First-principles data

7L WS₂ (AbA BcB CaC AbA BcB CaC AbA), registry given bottom first, anions in caps by rev-vdW-DF2 (remark: not checked against measurements) -> in-plane lattice parameter a constrained to the monolayer value 3.170 Å, layer-layer binding energy per vdW interface 22.59 meV/Å², electrostatic potential of the top vacuum region relative to the bottom one -366.3 mV, out-of-plane 2D polarisation (positive upwards) -3.243 pC/m
few-layer WSe₂ (5 layers, stacked AbA CaC AbA CaC AbA), registry given bottom first, anions in caps by LDA (remark: not checked against measurements) -> in-plane lattice parameter a constrained to the monolayer value 3.252 Å, electrostatic potential of the top vacuum region relative to the bottom one 0.0 mV, out-of-plane 2D polarisation (positive upwards) 0.000 pC/m
5-layer stack of BN in Ab Bc Ca Bc Ab stacking, registry given bottom first, anions in caps by rev-vdW-DF2 (remark: not checked against measurements) -> in-plane lattice parameter a constrained to the monolayer value 2.509 Å, layer-layer binding energy per vdW interface 21.30 meV/Å², electrostatic potential of the top vacuum region relative to the bottom one 0.0 mV, out-of-plane 2D polarisation (positive upwards) 0.000 pC/m
a 3-layer stack of MoS2 in AbA CaC AcA stacking, sites lettered from the bottom, anions in capitals by rev-vdW-DF2 (remark: not checked against measurements) -> in-plane lattice parameter a constrained to the monolayer value 3.163 Å, layer-layer binding energy per vdW interface 22.67 meV/Å², electrostatic potential of the top vacuum region relative to the bottom one 62.9 mV, out-of-plane 2D polarisation (positive upwards) 0.557 pC/m
WSe₂-on-WSe₂-on-MoSe₂ trilayer whose bottom, middle and top layers occupy AbA, CaC and AcA sites, stacking written from the bottom layer up, anion sites capitalized, lattice mismatch fully accommodated by strain by LDA (remark: not checked against measurements) -> lattice constant a 3.250 Å, electrostatic potential of the top vacuum region relative to the bottom one 112.6 mV, out-of-plane 2D polarisation (positive upwards) 0.997 pC/m
single layer of Ga₂Se₃ adopting an α-In₂Se₃-type lattice, relaxed from a polar start, fourfold metal below and sixfold above by r2SCAN (remark: not checked against measurements) -> lattice constant a 3.793 Å, thickness d (outermost atomic plane to outermost atomic plane) 6.28 Å, height of the middle anion above the metals' mean 0.362 Å, out-of-plane 2D polarisation (positive upwards) -11.20 pC/m, electrostatic potential difference (top vacuum minus bottom vacuum) -1.265 V
few-layer MoSe₂ (5 layers, stacked AbA CaC AbA CaC AbA), registry given bottom first, anions in caps by optB86b-vdW (remark: not checked against measurements) -> in-plane lattice parameter a constrained to the monolayer value 3.291 Å, layer-layer binding energy per vdW interface 24.97 meV/Å², electrostatic potential of the top vacuum region relative to the bottom one 0.0 mV, out-of-plane 2D polarisation (positive upwards) 0.000 pC/m